lead, (0001)-oriented film, about 12 Å thick, with In for the outermost Pb / PBE (remark: doubtful) / DOS within ~0.2 eV of E$_{F}$ 0.687 states/eV per atom
ordered Zr$_{0.75}$Ti$_{0.25}$Se$_{2}$ in Pmm2 / PBE+D3(BJ) / cell volume per atom 24.8 Å^3/atom
HfCoNiSi2 in C2/m, (010) surface, 5.5 Å film / WC / work function 4.46 eV
NaHg$_{2}$SI in P4/mmm / WC (remark: doubtful: the cell and its end members may not have kept one structure) / formation energy referenced to the Pm$\bar{3}$m phases of Na$_{3}$SI and Hg$_{3}$SI -53.67 meV per atom